Calculated properties

- AlN (000-1) surface, H-covered, neutral Y atom on Al's site, three in four outer atoms covered by H, A = 1.00 nm²: r2SCAN+rVV10 (remark: includes a rearrangement of the surface; its k-points omit Γ, so the gap may be too wide) highest occupied level of the slab (with Y in the fourth atomic layer, relative to vacuum) -3.93 eV, lowest unoccupied level of the slab (with Y in the fourth atomic layer, relative to vacuum) -0.66 eV, highest occupied level of the slab (with Y in the sixth atomic layer, relative to vacuum) -4.02 eV, lowest unoccupied level of the slab (with Y in the sixth atomic layer, relative to vacuum) -0.69 eV
- AlN(0001), with three F for every four top Al atoms, etch step *AlF2 + *N + HF(g) + HF(g) → *AlF2-F + *N-H + HF(g), where F is shared with Al (HF splitting its H-F bond over AlF2 and N, with a second HF as the proton's relay), 1.00 nm² cell: r2SCAN+rVV10 (remark: one edge is a state of the slab's back; the polar slab has an unscreened field) slab HOMO energy vs. vacuum before the reaction step -8.38 eV, position of the slab's lowest empty level prior to reaction, with the vacuum level set to zero -4.91 eV
- TMS-functionalized amorphous SiO₂ with 2.1 O-TMS groups/nm² and 2.1 OH groups/nm², etch step (*O)3Si(OSi(CH3)3) + H2O(g) → (*O)2Si(OH)(OSi(CH3)3) + *OH (H2O breaking the Si-O back bond), reacting Si initially has O nearest neighbors at 1.59, 1.61, 1.65 and 1.65 Å and loses its bond to the one at 1.65 Å, 1.45 nm² cell: r2SCAN+rVV10 (remark: one patch of a glass that a learned potential made; one site of one small amorphous model) slab HOMO energy vs. vacuum before the reaction step -7.00 eV, position of the slab's lowest empty level prior to reaction, with the vacuum level set to zero -1.40 eV, change Δp in the outward component of the cell's electric dipole moment from the starting surface to the activated complex 0.14 e Å
- bare anatase TiO2(101), reaction SiCl4 → SiCl3* + Cl* (dissociative adsorption), 1.16 nm² cell: r2SCAN+rVV10 slab HOMO energy vs. vacuum before reaction -7.85 eV, slab ε_LUMO referenced to the vacuum level (before reaction) -4.97 eV, change in outward electric dipole moment per cell on forming the activated complex from the unreacted surface -0.22 e Å